Task: estimate the r²SCAN result for interstitial Li in Ta (Im-3m).
Answer: partial charge on lithium from Bader analysis 0.75 e, μ(Li) 0 μ_B, relaxation volume ΔV_rel 13.6 Å³ and d_min(Li-Ta) 2.12 angstrom

Task: estimate the r²SCAN result for the C-Li pair (C_O–Li_i) in m-HfO2 (charge -1, on the O site with 4 Hf at 2.14 to 2.25 Å, atom: Li with 4 O at 1.84 to 2.13 Å, 1 C at 2.13 Å and 3 Hf at 2.40 to 2.83 Å, part of the defect).
Answer: net Bader charge on Li in the ground state 0.81 e

Task: estimate the r²SCAN result for the Al-Li pair (Al_Ga–Li_i) in beta-Ga2O3 (charge +1, on the Ga site with 6 O at 1.94 to 2.07 Å, atom: Li with 4 O at 1.76 to 2.26 Å and 4 Ga at 2.31 to 2.60 Å, part of the defect).
Answer: net Bader charge on Li in the ground state 0.82 e

Q: What does r²SCAN give for Li diffusing by the vacancy mechanism in TaN (P-62m, no. 189) (on Ta's site, paired with a vacancy of Ta) (remark: a structure wasn't relaxed in its final electronic state)?
A: The QB(Li, TS) from Bader charge analysis is 0.89 e, the magnetic moment of Li at the transition state is 0 μ_B, the relaxation volume at the saddle point is 3.6 Å³, the d_min(Li-N) at the TS is 2.19 angstrom and the d_min(Li-Ta) at the TS is 2.84 angstrom.